First-principles data

Pb2SSe in P4/mmm by DFT (r2SCAN) => volume per atom 28.1 Å3/atom